{"compound": "CuI* decomposition into Cu* + I* on aluminum-terminated θ-CuAl₂(001) with 6.8 CH₃ per nm² already adsorbed", "system": "1.46 nm² cell", "method": "r2SCAN+rVV10//rev-vdW-DF2", "remark": "the same calculation in rev-vdW-DF2 missed its lab check on clean surfaces' barriers; the surface itself rearranges; the layer rearranges into a higher form than its reference, and a lower one may exist; no saddle, as the path falls straight to the products; the top lies below the separated reactants or products", "energy barrier of the proposed pathway from the adsorbed reactant [eV]": -0.03, "barrier along the proposed path, relative to the gas-phase reactant [eV]": -3.22}
{"compound": "non-crystalline In-Ga oxide of metal composition In:Ga = 2:1", "system": "In atom (bonded to 6 O; 3.98 Å from the defect) at an O vacancy holding one H (charge -1; as H on metal; the missing O was bonded to 4 In; nearest metals In at 2.1 Å, In at 2.2 Å, In at 2.3 Å, In at 2.4 Å and Ga at 2.7 Å)", "method": "HSE06 on r2SCAN geometries", "remark": "such values missed their lab check, which had only other elements; a learned potential made the glass; it may ionize in a larger cell; metals trap two of the electrons, and in HSE06 such forms are almost never as stable as charge +1", "¹¹⁵In C_Q [MHz]": -197}
{"compound": "free-standing (101)-cut membrane of rutile-structured GeO₂ (P42/mnm) comprising 6 cationic layers", "system": "2×1 cell, with 5 HF taken up on each face per 46 Å² cell", "method": "r2SCAN+rVV10", "remark": "not checked against measurements; some molecules are loosely bound and turn easily; sensitive to the arrangement of H; the k-mesh can miss a band edge", "depth of the bulk conduction band minimum below the higher of the two surface vacuum levels [eV]": 5.66, "electron affinity (EA) based on the bulk conduction band edge, on the side where the vacuum level is lower [eV]": 5.14}
{"compound": "inward diffusion of C at the Si/Ti-terminated TiSi(210) surface", "system": "axes b < c < a, 1.0 C atoms/nm², from its most stable site up to 2.15 Å deep to that 2.15 to 4.3 Å deep", "method": "rev-vdW-DF2", "remark": "not checked against measurements; a host atom moved far off its site", "overall activation energy (no ZPE) [eV]": 1.89, "zero-point energy (ZPE) contribution to the activation barrier [eV]": 0.01, "pre-exponential factor at 300 °C [s⁻¹]": 4.5e+12}